DFT results

Crystal & Space group & Functional & Result \\
\hline
MoO$_3$Y & Pnma & r2SCAN+U & altermagnetic (AM) stabilisation energy ΔE = min(E$_{non}$-AM) − min(E$_{AM}$) 3.8 meV per magnetic atom; mean altermagnetic spin-splitting energy ⟨ΔE⟩ 0.023 eV; largest altermagnetic splitting between spin-up and spin-down bands 0.17 eV \\
NiO$_6$TeTi & P4$_2$nm & r2SCAN+U & altermagnetic (AM) stabilisation energy ΔE = min(E$_{non}$-AM) − min(E$_{AM}$) -5.3 meV per magnetic atom \\